First-principles data

Calculations on fluorine substituting for oxygen complexed with sulfur substituting for oxygen (FO–SO) in monoclinic HfO2 in P2_1/c (charge -1, on the O site with 3 Hf at 2.04 to 2.14 Å, atom: F with 3 Hf at 2.12 to 2.36 Å, 5 O at 2.47 to 2.68 Å and 1 S at 2.65 Å, part of the defect) with PBEsol ΔSCF on r2SCAN geometries (remark: such values missed their lab check, which had only other elements) yield a F 1s core-level binding energy shift relative to substitutional F on the O site in charge state +1 of -1.21 eV.